Computed values

compound, symmetry, case, method, remark, formation energy [eV]
bismuth monochloride, C2/m, "neutral point defect Vac(Cl) (site 2 of 2), supercell of 24 atoms, under chlorine-rich conditions", MACE-MPA-0+D3(BJ) (machine-learned potential), -, 2.45
Ba2ZrSnO6, P4/mmm, "neutral point defect Zr(i), 30-atom cell, chemical potentials of the pure elements", MACE-MPA-0 (machine-learned potential), -, 4.99
skippenite (Bi2Se2Te), R-3m, "neutral Bi-on-Se antisite, 35-atom cell, from the pure elements", PBE+D3(BJ), -, 1.11
Ti2SeS, Imm2, "neutral H interstitial, 32-atom cell, from the pure elements", rev-vdW-DF2, doubtful: it includes the strain energy of another functional's geometry, -0.20
ordered SnSSe0.5Te0.5, P1, "neutral point defect Vac(Se) (site 1 of 2), 24-atom cell, chemical potentials of the pure elements", PET-MAD-S 1.6 (machine-learned potential), doubtful: it includes the strain energy of another functional's geometry, 1.42
Sn2CGe, P-4m2, "neutral point defect Vac(C), 32-atom cell, chemical potentials of the pure elements", DFT (r2SCAN), -, -1.37
LiPdGa2, Fm-3m, "neutral point defect Vac(Li), 32-atom cell, chemical potentials of the pure elements", DFT-LDA, doubtful: it includes the strain energy of another functional's geometry, 0.80
ordered AlSb0.5P0.1As0.4, P1, "neutral point defect Vac(Al) (site 4 of 10), 40-atom cell, chemical potentials of the pure elements", DFT (PBEsol), doubtful, 2.89
YTaO4, I-4m2, "neutral O vacancy (next to 1 Ta and 2 Y), 30-atom cell, from the pure elements", MACE-MPA-0 (machine-learned potential), -, 6.28
HfZr4C2N3, Cm, "neutral point defect Vac(Zr) (site 2 of 4), 30-atom cell, chemical potentials of the pure elements", r²SCAN+rVV10, doubtful, 3.72
ordered W0.5Mo0.5SSe, P3m1, "neutral point defect Vac(Se) (site 3 of 4), 36-atom cell, chemical potentials of the pure elements", PBE+D3(BJ), -, 2.84
BaFe2Se3, Cmcm, "neutral point defect Vac(Ba), 24-atom cell, chemical potentials of the pure elements", DFT (PBEsol), doubtful: it includes the strain energy of another functional's geometry, 3.65